Simulation summary

[DFT (r2SCAN)] Mg2Hg4SeTe5 (No. 8): hole mass (harmonic mean over directions) = 0.108 m_e, highest zone-centre vibration of the computed cell = 257.0 cm⁻¹
[SOGGA] Ca2Ba2O2SeTe (No. 156): hole mass (harmonic mean over directions) = 0.832 m_e